First-principles data

H-terminated Ge(100)-(2×1), one H per surface dimer atom, reaction Ge-H* + SiH3Cl → Ge-Cl* + SiH4, 1.28 nm² supercell
functional: HSE06-D3(BJ)//r²SCAN+rVV10
remark: not checked against measurements
reaction energy before product desorption, relative to the separated reactants: -0.20 eV
reaction energy between isolated reactants and isolated products: 0.04 eV
energy required to desorb the gaseous product: 0.23 eV

amorphous Si3N4 film surface with NH2 and NH site densities of 4.3 and 4.3 nm⁻², respectively, reaction N-H* + HfCl4 → N-HfCl3* + HCl at a full inhibitor layer of 1,2-ethanedithiol (bound by ethanedithiol + NH2* → C2H5S2* + NH3; 3.4 per nm²), less one molecule per cell,, 1.16 nm² supercell
functional: optB88-vdW//r²SCAN+rVV10
remark: not checked against measurements; its edge-sharing tetrahedra may be unusually reactive; one patch of a glass that a learned potential made; other bonds change too; the reference layer relaxed to a lower form; the slab has a lower form
reaction energy before product desorption, relative to the separated reactants: 0.04 eV
reaction energy between isolated reactants and isolated products: 0.20 eV

decomposition of surface-bound CH3N to surface-bound CH3 and nitrogen adatom on Mo(321)
functional: rev-vdW-DF2
remark: not checked against measurements
energy of reaction with all species adsorbed separately: -0.67 eV

decomposition of surface-bound CH2C to surface-bound CHC and hydrogen adatom on Co(0001)
functional: RPBE//rev-vdW-DF2
remark: not checked against measurements
energy of reaction with all species adsorbed separately: -0.03 eV